Simulation summary

[r²SCAN with HSE06 band edges] ZnSe (001) with a Ni2In overlayer (remark: this method failed its lab check): electron barrier = 0.97 eV, hole barrier = 1.32 eV
[r²SCAN with HSE06 band edges] Y2Au on O-terminated diamond(001) (remark: this method failed its lab check): electron barrier = 3.73 eV, hole barrier = 1.57 eV